Computed values

wurtzite AlN doped with 16.7% B on the cation sites, (0001) film, 0% epitaxial strain, one Al40B8N48 SQS supercell by DFT-LDA (remark: not checked against measurements) -> low-frequency dielectric constant for E ⊥ c, clamped cell 8.72, static relative permittivity εr along c at constant strain 10.17
wurtzite GaN doped with 33.3% Lu on the cation sites, (0001) film, 0% epitaxial strain, one Ga32Lu16N48 SQS supercell by DFT-LDA (remark: not checked against measurements) -> low-frequency dielectric constant for E ⊥ c, clamped cell 10.71, static relative permittivity εr along c at constant strain 13.19
wurtzite-type AlN with boron substituted on 8.33% and gadolinium on 8.33% of the cation sites, fully relaxed, single Al40B4Gd4N48 SQS by r²SCAN -> low-frequency dielectric constant for E ⊥ c, clamped cell 9.50, static relative permittivity εr along c at constant strain 10.87
layer-ordered wurtzite ZnO with Mg on 50% of cation sites, all in every second (0001) cation layer, Zn24Mg24O48 supercell, zero stress by r²SCAN+rVV10 (remark: not checked against measurements) -> low-frequency dielectric constant for E ⊥ c, clamped cell 6.89, static relative permittivity εr along c at constant strain 7.51
wurtzite ZnO doped with 33.3% Mg on the cation sites, (0001) film, 0% epitaxial strain, one Zn32Mg16O48 SQS supercell by DFT-LDA (remark: not checked against measurements) -> low-frequency dielectric constant for E ⊥ c, clamped cell 7.56, static relative permittivity εr along c at constant strain 8.49
wurtzite-type GaN with magnesium substituted on 12.5% and titanium on 12.5% of the cation sites, fully relaxed, single Ga36Mg6Ti6N48 SQS by DFT-LDA (remark: not checked against measurements) -> low-frequency dielectric constant for E ⊥ c, clamped cell 10.85, static relative permittivity εr along c at constant strain 12.71
wurtzite GaN doped with 50% Sc on the cation sites, (0001) film, +2% epitaxial strain, one Ga24Sc24N48 SQS supercell by r²SCAN+rVV10 (remark: not checked against measurements) -> low-frequency dielectric constant for E ⊥ c, clamped cell 11.60, static relative permittivity εr along c at constant strain 19.36
wurtzite Al0.67Sc0.33N doped with O (12.5% of anion sites), charge-compensated by cation vacancies (4.17% of cation sites), fully relaxed, single Al30Sc16N42O6 SQS by DFT-LDA -> low-frequency dielectric constant for E ⊥ c, clamped cell 9.42, static relative permittivity εr along c at constant strain 13.65
wurtzite AlN with Zn on 25% of the cation sites and Hf on 25% of the cation sites, stress-free, one quasi-random Al24Zn12Hf12N48 cell by DFT-LDA -> low-frequency dielectric constant for E ⊥ c, clamped cell 10.72, static relative permittivity εr along c at constant strain 17.74
wurtzite GaN doped with 25% Yb on the cation sites, fully relaxed, single Ga36Yb12N48 SQS by r²SCAN+rVV10 (remark: not checked against measurements) -> low-frequency dielectric constant for E ⊥ c, clamped cell 10.41, static relative permittivity εr along c at constant strain 12.63
wurtzite AlN doped with 4.17% Dy on the cation sites, fully relaxed, single Al46Dy2N48 SQS by DFT-LDA -> low-frequency dielectric constant for E ⊥ c, clamped cell 8.42, static relative permittivity εr along c at constant strain 10.00
wurtzite ZnO doped with 16.7% Mg on the cation sites, (0001) film, +1% epitaxial strain, one Zn40Mg8O48 SQS supercell by r²SCAN (remark: not checked against measurements) -> low-frequency dielectric constant for E ⊥ c, clamped cell 8.17, static relative permittivity εr along c at constant strain 9.19
wurtzite AlN doped with 8.33% Yb on the cation sites, fully relaxed, single Al44Yb4N48 SQS by r²SCAN+rVV10 -> low-frequency dielectric constant for E ⊥ c, clamped cell 8.23, static relative permittivity εr along c at constant strain 10.01
wurtzite AlN doped with 4.17% Yb on the cation sites, fully relaxed, single Al46Yb2N48 SQS by DFT-LDA -> low-frequency dielectric constant for E ⊥ c, clamped cell 8.31, static relative permittivity εr along c at constant strain 9.90
wurtzite GaN with Be on 6.25% of the cation sites and compensating vacancies on 2.08% of the N sites, stress-free, one quasi-random Ga45Be3N47 cell by DFT-LDA (remark: not checked against measurements) -> low-frequency dielectric constant for E ⊥ c, clamped cell 9.79, static relative permittivity εr along c at constant strain 10.74
wurtzite GaN doped with 16.7% Er on the cation sites, fully relaxed, single Ga40Er8N48 SQS by r²SCAN (remark: not checked against measurements) -> low-frequency dielectric constant for E ⊥ c, clamped cell 10.41, static relative permittivity εr along c at constant strain 12.20
wurtzite-type GaN with zinc substituted on 4.17% and hafnium on 4.17% of the cation sites, fully relaxed, single Ga44Zn2Hf2N48 SQS by r²SCAN (remark: not checked against measurements) -> low-frequency dielectric constant for E ⊥ c, clamped cell 9.87, static relative permittivity εr along c at constant strain 11.11
wurtzite-type GaN with lithium substituted on 2.08% and zirconium on 4.17% of the cation sites, fully relaxed, single Ga45Zr2LiN48 SQS by DFT-LDA (remark: not checked against measurements) -> low-frequency dielectric constant for E ⊥ c, clamped cell 10.14, static relative permittivity εr along c at constant strain 11.49
wurtzite Zn0.67Mg0.33O with Ca on 8.33% of the cation sites, stress-free, one quasi-random Zn28Mg16Ca4O48 cell by r²SCAN+rVV10 (remark: not checked against measurements) -> low-frequency dielectric constant for E ⊥ c, clamped cell 7.24, static relative permittivity εr along c at constant strain 8.50
wurtzite Ga0.75Sc0.25N doped with 33.3% Al on the cation sites, fully relaxed, single Ga20Al16Sc12N48 SQS by r²SCAN+rVV10 (remark: not checked against measurements) -> low-frequency dielectric constant for E ⊥ c, clamped cell 9.78, static relative permittivity εr along c at constant strain 12.33
wurtzite AlN doped with 8.33% La on the cation sites, (0001) film, +2% epitaxial strain, one Al44La4N48 SQS supercell by DFT-LDA (remark: not checked against measurements) -> low-frequency dielectric constant for E ⊥ c, clamped cell 10.20, static relative permittivity εr along c at constant strain 12.40
wurtzite GaN with Mg on 8.33% of the cation sites and Ta on 4.17% of the cation sites, stress-free, one quasi-random Ga42Mg4Ta2N48 cell by DFT-LDA (remark: not checked against measurements) -> low-frequency dielectric constant for E ⊥ c, clamped cell 10.04, static relative permittivity εr along c at constant strain 11.19
wurtzite-type AlN with beryllium substituted on 8.33% and titanium on 8.33% of the cation sites, fully relaxed, single Al40Be4Ti4N48 SQS by HSE -> low-frequency dielectric constant for E ⊥ c, clamped cell 8.80, static relative permittivity εr along c at constant strain 11.42
wurtzite ZnO doped with 41.7% Mg on the cation sites, fully relaxed, single Zn28Mg20O48 SQS by HSE (remark: not checked against measurements) -> low-frequency dielectric constant for E ⊥ c, clamped cell 6.82, static relative permittivity εr along c at constant strain 7.85
wurtzite Zn0.67Mg0.33O doped with 4.17% Ca on the cation sites, fully relaxed, single Zn30Mg16Ca2O48 SQS by r²SCAN (remark: not checked against measurements) -> low-frequency dielectric constant for E ⊥ c, clamped cell 7.31, static relative permittivity εr along c at constant strain 8.45
wurtzite AlN with Mg on 25% of the cation sites and Ti on 25% of the cation sites, stress-free, one quasi-random Al24Mg12Ti12N48 cell by r²SCAN+rVV10 -> low-frequency dielectric constant for E ⊥ c, clamped cell 9.82, static relative permittivity εr along c at constant strain 12.39
wurtzite Al0.67Sc0.33N doped with 8.33% B on the cation sites, (0001) film, +2% epitaxial strain, one Al28Sc16B4N48 SQS supercell by r²SCAN (remark: not checked against measurements) -> low-frequency dielectric constant for E ⊥ c, clamped cell 10.44, static relative permittivity εr along c at constant strain 17.91
wurtzite GaN doped with 8.33% Y on the cation sites, (0001) film, -3% epitaxial strain, one Ga44Y4N48 SQS supercell by r²SCAN (remark: not checked against measurements) -> low-frequency dielectric constant for E ⊥ c, clamped cell 9.56, static relative permittivity εr along c at constant strain 11.05
Ti-doped wurtzite Al0.67Sc0.33N with Ti on 18.8% of cation sites and charge-compensating vacancies on 6.25% of cation sites, fully relaxed, single Al20Sc16Ti9N48 SQS by r²SCAN+rVV10 -> low-frequency dielectric constant for E ⊥ c, clamped cell 12.16, static relative permittivity εr along c at constant strain 47.38
wurtzite GaN doped with 33.3% La on the cation sites, (0001) film, +2% epitaxial strain, one Ga32La16N48 SQS supercell by r²SCAN (remark: not checked against measurements) -> low-frequency dielectric constant for E ⊥ c, clamped cell 17.93, static relative permittivity εr along c at constant strain 23.51
wurtzite-type AlN with calcium substituted on 16.7% and titanium on 16.7% of the cation sites, (0001) film, +2% epitaxial strain, one Al32Ca8Ti8N48 SQS supercell by GGA-PBEsol (remark: not checked against measurements) -> low-frequency dielectric constant for E ⊥ c, clamped cell 11.25, static relative permittivity εr along c at constant strain 14.12
w-Al0.67Sc0.33N:(Be,O) with Be substituting 2.08% of cations and O substituting 2.08% of anions, fully relaxed, single Al31Sc16BeN47O SQS by r²SCAN -> low-frequency dielectric constant for E ⊥ c, clamped cell 9.43, static relative permittivity εr along c at constant strain 13.08